Calculated properties

Crystal, Case, Functional, Remark, Result
free-standing (101) slab of tetragonal (P42/nmc) ZrO2 with 6 cation layers, "Miller indices referred to a 3.6 × 3.6 × 5.2 Å cell, 2 H2O adsorbed per 45 Å² surface cell on each side", r2SCAN+rVV10, not checked against measurements, percent change in the distance between cation planes 1 and 2 with respect to the bulk (counting inward from each surface and averaging the two) 2.7 %; percent change in the distance between cation planes 2 and 3 with respect to the bulk (counting inward from each surface and averaging the two) 0.8 %; percent change in the distance between cation planes 3 and 4 with respect to the bulk (counting inward from each surface and averaging the two) 0.6 %
"bare CoSi2(111), ending in a Si-Co-Si trilayer", "surface Co atom (bonded to 7 Si, and to Al of the adsorbate; 0.6 Å below the adsorbate-free surface's top heavy atom) beside intact adsorbed AlMeCl2, coverage 0.91 per nm²", RPBE ΔSCF on r2SCAN+rVV10 geometries, "its lab check passed, but had no case like this; at best metastable, as a reacted form is lower", binding energy offset of the cobalt 2p3/2 photoemission peak from the substrate's own peak 0.13 eV
gaseous HfCpH, name: (cyclopentadienyl)hydridohafnium, binary-encounter-Bethe (BEB) theory on G0W0 levels//ωB97X-D3(BJ), not checked against measurements; a ground state's spin is unsure; spin-contaminated; a structure keeps a stray imaginary mode, peak value of the total electron ionisation cross-section Q_ion 18.6 Å²; peak position of the electron-impact ionization cross section 64 eV
a shorted capacitor of tetragonal (P4mm) PbTiO3 (001) between Ir(001) electrodes, "16 cation planes thick, ending in TiO2 below and PbO above, fcc Ir strained to fit the film, abrupt single-domain model, polarized toward the top interface, at the interface that the polarization points away from", r2SCAN+rVV10, not checked against measurements, out-of-plane separation Δz between the film's outermost cations and the electrode's terminating plane 2.34 Å; buckling of the first electrode layer 0.00 Å; areal charge density σ of the nearer electrode half from Bader analysis 2.16 e/nm²; average Bader charge of the film's outermost O atoms -1.10 e; height of the film's outermost O atom relative to its last cation plane 0.32 Å
amorphous Ga-Zn-O with Ga:Zn = 2:1, "O atom (bonded to 1 Ga and 2 Zn; 3.83 Å from the defect) at interstitial H (charge -1; as a hydroxyl; nearest metals Ga at 2.4 Å, Zn at 2.7 Å, Ga at 2.7 Å, Ga at 3.0 Å and Zn at 3.1 Å)", DFT (r2SCAN), "not checked against measurements; a learned potential made the glass; metals trap two of the electrons; without the cell's charged background, about 0.2 eV higher per unit of positive charge; with the core hole its sign may differ", "ΔEB(O 1s, initial state) with respect to the pristine-film O average -0.30 eV; initial-state ΔBE(O 1s) vs. the same atom without the defect -0.05 eV"
4H-SiC, "Ag incorporated on the Si sublattice (Ag_Si), 4H polytype, charge 0, spin 3/2, on the hexagonal site of Si, about C3v symmetry, nucleus: Si with 4 C at 1.88 to 1.89 Å, 6.18 Å from the atom with the most spin, mean of 3 alike", hybrid DFT (HSE06), the isotropic part lacks core polarization, ²⁹Si HFC Axx (principal value of smallest magnitude) -0.51 MHz; ²⁹Si A-tensor principal component of second-largest magnitude -0.55 MHz; largest-magnitude principal value of the ²⁹Si hyperfine tensor -1.44 MHz
one Ta adatom at the triangular-microfaceted B step of the Ru(0001) surface, -, transition-state theory on r2SCAN+rVV10 with PBEsol's prefactor, "this method missed its lab check on barriers; the program warned about an electronic state; the slab's magnetism may be an artefact; the prefactor is assumed, and may be tenfold off", "exchange-mediated step-descent rate per path, 25 °C 18000 s⁻¹; exchange-mediated step-descent rate per path, 100 °C 770000 s⁻¹; exchange-mediated step-descent rate per path, 250 °C 5.4e+07 s⁻¹; exchange-mediated step-descent rate per path, 400 °C 5.7e+08 s⁻¹"
Mn substituting for Si at the coincidence interface of tetragonal MoSi2(110) with Si-terminated 3C-SiC(111), "area per solute 0.71 nm², supercell with 4:9 surface cells, rotation angle 0.1°, in-plane strains in SiC of -2% and -2.3%", DFT (PBEsol), "the same calculation in r2SCAN missed its lab check; an idealized interface, with no sites tried inside the SiC; includes a transfer of charge that parted faces wouldn't have", "Rice-Wang change in work of separation per solute atom, solute on the SiC fracture surface (negative if embrittling) 1.02 eV"
aqueous species Ge(C2O4)3²⁻, "octahedral, singlet, ligand bound by 6 carboxyl O; ligand, in any protonation state: oxalate", B3LYP-D4/C-PCM with no outer waters, -, Ge–O_carboxyl bond distance 1.905 Å
In2O3 in the amorphous phase, "In atom (bonded to 6 O; 3.73 Å from the defect) at an O vacancy (charge +2; the missing O was bonded to 3 In; nearest metals In at 2.0 Å, In at 2.1 Å, In at 2.2 Å, In at 3.4 Å and In at 3.6 Å)", LAK on r2SCAN geometries, "such values missed their lab check, which had only other elements; a learned potential made the glass", ¹¹⁵In C_Q -224 MHz
PH adsorbed on Al/Cu-terminated θ-CuAl2(101), -, optB88-vdW//rev-vdW-DF2, the same calculation in rev-vdW-DF2 missed its lab check, "E_f (vs. PH3(g), H2(g)) -0.75 eV"
Co(acac)2 adsorbed on Co/Si-terminated CoSi(100) precovered with 6.4 Cl per nm², "1.56 nm² cell, acac: acetylacetonate", optB88-vdW//rev-vdW-DF2, the same calculation in rev-vdW-DF2 missed its lab check on clean surfaces; it binds differently on the clean surface, adsorption energy difference from the bare surface (positive if weaker) 1.37 eV